DFT results

With r2SCAN, we obtain for Li$_{\mathrm{Co}}$ in B2 cobalt monoaluminide (sublattice concentration 1/16) a substitutional energy of 1.11 eV.

With r2SCAN+D3(BJ)-ATM+SOC, we obtain for a (1 1 0) slab of orthorhombic AgCu$_{3}$ [Imma] (d$_{slab}$ = 7.9 Å) (remark: doubtful: it includes the strain energy of another functional's geometry) a surface energy σ of 1.76 J m⁻².

Calculations on a neutral H interstitial in LuLaO2 [R-3m] (28-atom cell) with r2SCAN yield a D(E) averaged from about 0.4 eV below to about 0.4 eV above E$_{F}$ of 0.223 states/eV per atom.

Calculations on a (1 0 0) slab of monoclinic NbWGe$_{2}$Si$_{2}$ [C2/m] (d$_{slab}$ = 8.1 Å) with PBEsol yield a theoretical energy band gap of 0.00 eV.

Calculations on a (0 0 1) slab of tetragonal Co$_{4}$Ni$_{5}$ [I4/mmm] (d$_{slab}$ = 6.9 Å) with HISS (remark: doubtful: the run may have ended in a false, metastable or unconverged electronic or spin state) yield a D(E) averaged from about 0.2 eV below to about 0.2 eV above E$_{F}$ of 0.159 states/eV per atom, a spin polarization near the Fermi level of 54.05 % and a maximum local spin moment of 2.447 μ_B.

Calculations on a (1 1 0) slab of orthorhombic LaZn$_{4}$ [Cmcm] (d$_{slab}$ = 10.6 Å) with HISS yield a D(E) averaged from about 0.2 eV below to about 0.2 eV above E$_{F}$ of 0.497 states/eV per atom.

Calculations on a (11$\bar{2}$0) slab of trigonal In$_{2}$CuAu$_{3}$Sn$_{3}$ [P3m1] (d$_{slab}$ = 6.9 Å) with r2SCAN yield a surface energy σ of 0.60 J m⁻².

With PBEsol, we obtain for Ti2PBi [P63/mmc] an atomic volume of 18.3 Å³ per atom.

With HSE06, we obtain for a (0 0 1) slab of tetragonal gallium(III) phosphide [P4$_{2}$/mnm] (d$_{slab}$ = 7.7 Å) an IP of 5.99 eV. In the lab, GaP (F-43m) shows an ionisation energy of 6.01 eV.

Calculations on a (1 1 0) slab of tetragonal Ca$_{4}$Mg [P$\bar{4}$2$_{1}$c] (d$_{slab}$ = 19.9 Å) with r2SCAN yield a surface energy σ of 0.47 J m⁻².

Calculations on a (0 1 0) slab of monoclinic NaAuSe$_{2}$ [P2$_{1}$/c] (d$_{slab}$ = 8.4 Å) with PBEsol yield an IP of 4.75 eV.

With r2SCAN, we obtain for a (1 0 0) slab of orthorhombic Cr$_{2}$NiB$_{2}$ [Immm] (d$_{slab}$ = 10.6 Å) a mean nearest-neighbour distance of 1.950 Å, a z$_{max}$ − z$_{min}$ of the slab's atomic positions of 9.197 Å and a separation of the closest pair of atoms of 1.703 Å.

With HLE16, we obtain for the (100) surface of stannite CuZn2InS4 [I-42m] (10.8 Å film) an IP of 6.42 eV.

Calculations on a neutral Ir-on-Ti antisite in TiTaIr2Co4 [Pmm2] (32-atom cell) with PBEsol yield an average nearest-neighbor outward relaxation at the defect site of -0.026 Å and a largest host-atom relaxation distance of 0.056 Å.

With LAK, we obtain for neutral V$_{\mathrm{Zr}}$ in cubic ordered Hf$_{0.5}$Zr$_{0.5}$Al$_{2}$ [F$\bar{4}$3m] (24 atoms per supercell, pure elements as reference) (remark: doubtful: it includes the strain energy of another functional's geometry) a formation energy E$_{f}$ of 3.24 eV.

With HSE06, we obtain for rhombohedral Pb$_{3}$Sn$_{2}$S$_{2}$Se$_{3}$ [R3m] a formation energy from the elements of -0.50 eV per atom.

Calculations on the (001) surface of Hf2O [Pnnm] (7.9 Å film) with r2SCAN yield a D(E) averaged from about 0.2 eV below to about 0.2 eV above E$_{F}$ of 0.636 states/eV per atom.

With rMS-RPBEl, we obtain for C15 LaCo2 [Fd-3m] (remark: doubtful: it includes the strain energy of another functional's geometry) a formation energy from the elements of -0.02 eV per atom.

With PET-MAD-S 1.6 (machine-learned potential), we obtain for monoclinic BaCuSn [C2/m] a formation energy from the elements of -0.48 eV per atom.

With vdW-DF, we obtain for a (1 0 1) slab of tetragonal TiNiSi$_{2}$ [P4/nmm] (d$_{slab}$ = 9.8 Å) (remark: doubtful: it includes the strain energy of another functional's geometry) a surface energy σ of 1.81 J m⁻².

Calculations on a neutral V-on-Mo antisite (next to 1 V and 7 W) in VW5Mo6 [Immm] (24-atom cell, from the pure elements) with MS0 (remark: doubtful: it includes the strain energy of another functional's geometry) yield a formation energy E$_{f}$ of -0.31 eV.

Calculations on triclinic Sc$_{2}$GeTe$_{4}$ [P$\bar{1}$] with HSE06 (remark: doubtful: it includes the strain energy of another functional's geometry) yield a formation energy from the elements of -1.03 eV per atom.

With PET-OMat-S (machine-learned potential), we obtain for a (10$\bar{1}$0) slab of hexagonal Au$_{5}$Cu [P$\bar{6}$2m] (d$_{slab}$ = 17.0 Å) a surface energy σ of 0.89 J m⁻².

Calculations on W substituting for Bi in YCd2BiO6 [R3] (1 in 4) with MS1 (remark: doubtful: it includes the strain energy of another functional's geometry) yield a substitutional energy of -4.42 eV.

Calculations on BaGeAs2 [I-42d] with r2SCAN+D3(BJ)-ATM yield a hole conductivity effective mass (directional harmonic mean) of 0.273 mₑ.

With HISS+SOC, we obtain for a (1 0 0) slab of orthorhombic Ag$_{2}$SnS$_{2}$Se [Cmc2$_{1}$] (d$_{slab}$ = 6.1 Å) a theoretical lowest direct band-gap energy E$_{dir}$ of 3.278 eV.

Calculations on cubic Nb$_{6}$PtAl [Pm$\bar{3}$] with HSE06 yield a D(E) averaged from about 0.4 eV below to about 0.4 eV above E$_{F}$ of 0.995 states/eV per atom.

With r2SCAN, we obtain for monoclinic Co$_{2}$Au$_{10}$In$_{3}$Sn [Cm] a magnetic moment per atom of 0.24 μ_B/atom.

With PET-OMAD-S (machine-learned potential), we obtain for tetragonal ordered CaAu$_{5}$Al$_{0.5}$Ga$_{0.5}$ [P$\bar{4}$m2] a formation energy from the elements of -0.46 eV per atom.

Calculations on tetragonal PbClI [P4/nmm] with PBEsol yield an atomic volume of 29.5 Å³ per atom.

With r2SCAN, we obtain for tetragonal Fe$_{2}$Pt$_{3}$Cu [P4/mmm] a magnetic moment per atom of 1.20 μ_B/atom.

With r2SCAN-L, we obtain for orthorhombic Ir$_{4}$MgCd$_{2}$Si [Amm2] (remark: doubtful: it includes the strain energy of another functional's geometry) a formation energy from the elements of -0.13 eV per atom.